Computed values

La2Zn3Ga4Sn (P-4m2, No. 115) by DFT-r2SCAN -> intraband plasma frequency 3.07 eV, Fermi-surface rms average of vF 5.60 ×10⁵ m/s, ρλ 33.2 ×10⁻¹⁶ Ω m², lowest plasma frequency ωp 1.93 eV, maximum plasma energy ħω_p 3.50 eV, ρλ product along the best axis 27.0 ×10⁻¹⁶ Ω m²
CsK2In3F12 (R-3m, No. 166) by DFT-r2SCAN -> volume 19.4 Å³ per atom
Pd6AuIn2 (C2/m, No. 12) by DFT-r2SCAN -> computed energy gap including spin-orbit interaction 0.00 eV
silver indium sulfide (Pmn2_1, No. 31) by r2SCAN+rVV10 -> Vzz at the Ag nucleus 7.11 ×10²¹ V/m², (Vxx − Vyy)/Vzz at the Ag site 0.01, Vzz at the In nucleus -12.0 ×10²¹ V/m², (Vxx − Vyy)/Vzz at the In site 0.08, unsigned quadrupole coupling constant (QCC) of In 225 MHz, highest-frequency In NQR line 37.5 MHz